Q: What does HSE06 ΔSCF give for an As atom (bonded to 1 As at 2.48 Å, 2 Ga at 2.49 to 2.57 Å and 1 Al at 2.72 Å; 2.5 Å from the defect's centre; 0.9 Å into the GaAs from the interface) at an As dangling bond (backed by two Ga and one Al) (charge +1; 1.0 Å into the GaAs from the interface) in a stack of overlayer of Al2O3 on (001)-oriented GaAs terminated by arsenic atoms (remark: atoms' shifts narrowly missed their lab check; one small model of the interface)?
A: The core-level As 3d binding-energy shift (relative to the same atom without the defect) is 1.32 eV.

Q: What does HSE06 on r2SCAN geometries give for an In atom (bonded to 6 O at 2.13 to 2.60 Å) in amorphous In-Ga oxide (In:Ga = 1:5) (defect-free, quenched sample 6) (remark: such values missed their lab check, which had only other elements; a learned potential made the glass)?
A: The quadrupole coupling C_Q of ¹¹⁵In is -189 MHz.

Q: What does r2SCAN give for a Zn atom (bonded to 4 O; 3.19 Å from the defect) at two interstitial H from a split H2 (charge 0; as one H on metal and a hydroxyl; the metals nearest to either H are Zn at 1.6 Å, Zn at 2.4 Å, Zn at 2.5 Å, In at 2.6 Å and In at 2.7 Å) in In-Zn-O in the amorphous phase (In:Zn at. ratio 1:5) (remark: not checked against measurements; a learned potential made the glass; includes a lasting rearrangement of the glass; with the core hole its sign may differ)?
A: The initial-state Zn 1s binding-energy shift (relative to its element's mean in the defect-free film) is -0.25 eV and the initial-state Zn 1s binding-energy shift (relative to the same atom without the defect) is -0.12 eV.

Task: estimate the ωB97M-V//ωB97X-D3(BJ) result for the gas-phase dissociative electron attachment e⁻ + Nb(O)H(OiPr)2 → Nb(O)H(OiPr) + OiPr⁻ (remark: not checked against measurements).
Answer: thermochemical threshold energy at 0 K 3.20 eV

Task: estimate the r2SCAN molecular dynamics result for the recoil ejection of SiCl from the surface of β-Si3N4(0001) with 6.0 NH2 and 6.0 NH per nm², then modified (NH2 replaced by Cl: 0.7 per nm²) (one run with SiCl recoiling as a unit at an initial 37.37 eV along the outward normal, bound to the surface by 3 Si–N bonds, its Si starting 2.30 Å below the uppermost atom, 1.50 nm² supercell at 0 K).
Answer: angle of its flight from the normal (as the Si comes clear) 34 degrees, kinetic energy of its lateral motion (as the Si comes clear) 0.69 eV, kinetic energy of the slab (as the Si comes clear) 2.48 eV and largest displacement in the slab (as the Si comes clear) 1.67 Å

Q: What does LAK on r2SCAN geometries give for a Zn atom (bonded to 5 O; to 4 O without the defect; 2.28 Å from the defect) at interstitial H (charge +1; as a hydroxyl; nearest metals Zn at 2.3 Å, Zn at 2.4 Å, In at 2.7 Å, Zn at 2.9 Å and In at 2.9 Å) in amorphous In-Zn oxide (In:Zn = 2:1) (remark: such values missed their lab check; a learned potential made the glass)?
A: The quadrupole coupling C_Q of ⁶⁷Zn is -12.1 MHz.

Task: estimate the r2SCAN result for an H atom (neighbours Ga at 1.60 Å (which has 3 O), Zn at 1.97 Å (3 O); nearest O at 2.71 and 2.74 Å) at an O vacancy holding two H (charge 0; as two H on metals; the missing O was bonded to 2 Ga and 1 Zn; nearest metals Ga at 2.0 Å, Zn at 2.0 Å, Ga at 2.3 Å, Ga at 3.2 Å and Ga at 3.2 Å) in Ga-Zn-O in the amorphous phase (Ga:Zn at. ratio 2:1) (remark: such values missed their lab check, which had only other elements; a learned potential made the glass).
Answer: quadrupole coupling C_Q of ²H 0.081 MHz and field-gradient asymmetry η 0.07

Task: estimate the result of a mean-field microkinetic model on r2SCAN+rVV10//rev-vdW-DF2 (worse than guessing on published processes) for thermal ALD cycle [RhCl(CO)2]2/purge/H2O/purge for Rh growth on Rh(100) (doses: 10 Pa for 2 s then 100 Pa for 10 s, with 5 s purges) (remark: this model missed its lab check; the model has no sink for the precursor's carbon, so any that stays limits growth; saturation is unsure, as dense layers rebuild the surface; no growth of Rh; that may be false, as this functional puts deposition too far uphill).
Answer: net Rh growth per cycle (100 °C) 0.00 atoms/nm²

Q: What does PBEsol give for perovskite-phase BaZrO3 with 1 yttrium and 1 niobium co-substituted for zirconium in every 8 formula units (most stable configuration found, fully relaxed (zero stress), space group P4/m, a ≤ b ≤ c in pseudocubic setting, single domain, clamped, 0 K) (remark: the same calculation in r2SCAN+rVV10 missed its lab check)?
A: The mean static permittivity is 115, the static permittivity along a is 147, the static permittivity along b is 147 and the static permittivity along c is 49.4.

Q: What does DD-RSH-CAM give for a Pb-on-Sc substitution (PbSc) in bixbyite scandium sesquioxide (Wyckoff 8a site, 6-fold coordinated by O, mean neighbour distance 2.12 Å) (remark: spin-orbit coupling matters here, and is left out; the host's gap may be too wide; this method missed its lab check)?
A: The transition level above valence band (+1/-1) is 3.90 eV and the transition level below conduction band (+1/-1) is 3.38 eV.

Task: estimate the ωB97M-V//r2SCAN+rVV10 result for the reaction H* + H* → H2(g) (recombinative desorption) at two top atoms that face each other across a trough (In-H and P-H) on otherwise clean InP(110) (1.47 nm² cell) (remark: not checked against measurements).
Answer: reaction energy (to the separated products) -0.01 eV, reaction energy (to the adsorbed products, before desorption) -0.13 eV and desorption energy of the gaseous product 0.12 eV

Q: What does r2SCAN molecular dynamics give for a recoiling Si atom in SiC in P63mc (4H polytype, on one of the polytype's inequivalent sites, bonded to 4 C, 192-atom cell at 0 K, kicked about 3° off [0001], 3° from pointing at a bonded neighbour, on a line that passes 0.1 Å from the C atom 1.9 Å ahead) (remark: not checked against measurements; from the kinematics of one head-on collision with a free atom)?
A: The minimum H ion energy to give the threshold recoil (for any lasting damage) is 441 eV, the minimum He ion energy to give the threshold recoil (for any lasting damage) is 135 eV, the minimum B ion energy to give the threshold recoil (for any lasting damage) is 73.5 eV, the minimum F ion energy to give the threshold recoil (for any lasting damage) is 61.3 eV, the minimum Ar ion energy to give the threshold recoil (for any lasting damage) is 60.9 eV and the minimum As ion energy to give the threshold recoil (for any lasting damage) is 74.4 eV.

Task: estimate the r2SCAN on r2SCAN+rVV10 geometries result for a C atom (bonded to 3 H and C) of intact adsorbed acetic acid on bare β-Ga2O3(010) (coverage 0.73 per nm²) (remark: the surface is metastable, as it has a lower form; at best metastable, as a reacted form is lower; a bond of the surface opens).
Answer: Bader charge of C (ground state) -0.01 e, Bader charge of C (with the core hole, counting its charge) -1.14 e and adsorbate's gain of Bader electrons with the core hole (which overstates the charge transfer) 0.23

Task: estimate the r2SCAN molecular dynamics result for the recoil ejection of InF from the surface of fluorinated cubic bixbyite In2O3(111) with 3.4 bridging F/nm² (outward-normal kick to the whole InF group incl. shared ligands, 3 In-O, 2 In-F and 2 F-In bonds to the surface, In 1.50 Å below the highest atom, 1.78 nm² cell, 0 K, one trajectory, 12.94 eV recoil, departing fragment = kicked atoms plus ligands that stayed on them, minus any that broke away).
Answer: rise of the departing fragment (at 13.62 fs) 0.57 Å, rise of the departing fragment (at 25.08 fs) 1.01 Å, rise of the departing fragment (at 40.47 fs) 1.52 Å, rise of the departing fragment (at 57.73 fs) 2.01 Å, rise of the departing fragment (at 80.47 fs) 2.52 Å and rise of the departing fragment (at 107.47 fs) 3.03 Å

Task: estimate the HSE06 on r2SCAN geometries result for an O atom (bonded to 2 In and 1 Ga; 3.21 Å from the defect) at an O vacancy (charge 0; the missing O was bonded to 3 In and 1 Ga; nearest metals Ga at 1.7 Å, In at 1.9 Å, In at 2.4 Å, In at 2.9 Å and In at 3.5 Å) in amorphous In-Ga-Zn oxide (In:Ga:Zn = 10:1:1) (remark: such values missed their lab check; a learned potential made the glass).
Answer: quadrupole coupling C_Q of ¹⁷O 5.19 MHz

Task: estimate the ωB97M-V/C-PCM//B3LYP-D4 result for the aqueous cleavage of the Ge-H bond of GeH2(SiH3)-H (a cluster model of SiGe) by HF2⁻ with NH4⁺ (3 further explicit waters, etchant at 1 mol/L, its parts already together, direct path with no adduct) (remark: this method missed its lab check; the change with temperature is unreliable; ωB97M-V's barriers for Ge and SiGe are far above those from measured etch rates).
Answer: log10 of the Eyring rate per bond in s⁻¹ (80 °C, 1 mol/L of preassociated etchant) -8.3

Q: What does ωB97X-D3(BJ) give for gas-phase ligand exchange between CrO2Cl2 and AlH(CH3)2 to form CrH(O)2Cl and Al(CH3)2Cl (remark: a species has a lower, rearranged form)?
A: The reaction entropy at 298 K and 1 bar is 11.4 J/(mol K) and the zero-point contribution to the reaction enthalpy is 2.4 kJ/mol.

Task: estimate the PBEsol result for diffusion of the substitutional Ti–Al-vacancy pair along the Σ3 (111)[1-10] STGB of CsCl-type IrAl (remark: not checked against measurements).
Answer: segregation energy from the same defect in bulk IrAl (negative if bound) 0.84 eV

Q: What does r2SCAN with a full core hole give for an O atom (neighbours In at 2.03 Å (which has 4 O), Zn at 2.07 Å (5 O), In at 2.08 Å (5 O); 2.81 Å from the defect) at an O vacancy (charge 0; the missing O was bonded to 4 In; nearest metals In at 2.0 Å, In at 2.1 Å, In at 2.5 Å, In at 2.7 Å and Ga at 3.4 Å) in amorphous In-Ga-Zn oxide (In:Ga:Zn = 4:1:1) (1 eV broadening, energy scale calibrated to ZnO's measured peak) (remark: not checked against measurements; a learned potential made the glass)?
A: The peak cross-section of the O K-edge absorption (1st of 2 peaks) is 0.87 Mb and the peak cross-section of the O K-edge absorption (2nd of 2 peaks) is 0.44 Mb.

Task: estimate the LAK ΔSCF on r2SCAN geometries result for an O atom (neighbours Ga at 1.85 Å (which has 4 O), Ga at 1.85 Å (4 O), In at 2.31 Å (5 O); 2.44 Å from the defect) at an O vacancy (charge 0; the missing O was bonded to 2 In and 2 Ga; nearest metals In at 1.9 Å, Ga at 2.1 Å, Ga at 2.2 Å, In at 2.4 Å and Zn at 2.9 Å) in amorphous In-Ga-Zn oxide (In:Ga:Zn = 2:1:2) (remark: not checked against measurements; a learned potential made the glass; it may ionize in a larger cell).
Answer: core-level O 1s binding-energy shift (relative to its element's mean in the defect-free film) 0.21 eV

Task: estimate the r2SCAN ΔSCF result for a metal with a share of the trapped electrons at interstitial H (charge -1; with two electrons trapped on metals) in amorphous In-Ga-Zn oxide (In:Ga:Zn = 3:1:1) (remark: not checked against measurements; a learned potential made the glass; most sites may ionize in a larger cell; some sites aren't minima in HSE06; some sites include a lasting rearrangement of the glass; most sites are probably less stable than at charge +1).
Answer: scatter (1σ) of the core-level Zn 2p binding-energy shift (over 8 sites where that is Zn) 0.20 eV

Task: estimate the r2SCAN with a full core hole result for an O atom (neighbours Ga at 1.90 Å (which has 4 O), Ga at 1.95 Å (4 O), Zn at 2.09 Å (4 O), In at 2.31 Å (4 O); 2.86 Å from the defect) at an O vacancy (charge +2; the missing O was bonded to 1 In and 2 Ga; nearest metals In at 2.1 Å, Ga at 2.6 Å, Ga at 2.6 Å, In at 3.3 Å and Zn at 3.4 Å) in low-density amorphous InGaZnO4 (5.53 g/cm³) (1 eV broadening applied, energy calibrant: measured ZnO peak) (remark: not checked against measurements; a learned potential made the glass).
Answer: peak cross-section of the O K-edge absorption (1st of 3 peaks) 1.61 Mb, peak cross-section of the O K-edge absorption (2nd of 3 peaks) 0.82 Mb and peak cross-section of the O K-edge absorption (3rd of 3 peaks) 0.57 Mb

Q: What does ωB97M-V/SMD//B3LYP-D4 give for the first transition state of Al-N bond breaking in the aqueous etching of AlN by HCl (modeled with the Al(OH)2(H2O)-NH2 cluster) (3 further explicit waters, etchant at 1 mol/L, its parts already together, a path on which the metal first binds the new group; at this point: Al-Cl forms and H transfer)?
A: The Al-N Wiberg bond order (bond to the leaving group) is 0.42, the intrinsic atomic orbital charge on the central Al is 1.52 e, the intrinsic atomic orbital charge on the leaving N is -0.83 e and the Al-Cl Wiberg bond order (forming bond) is 0.18.

Q: What does PBE0-D3(BJ)//ωB97X-D3(BJ) give for the gas-phase protolysis SiCl(CH3)3 + CH3CH2OH → Si(CH3)3(OCH2CH3) + HCl (remark: the same calculation in ωB97M-V missed its lab check on activation energies)?
A: The activation enthalpy at 298 K (from separated reactants, singlet path) is 89.1 kJ/mol.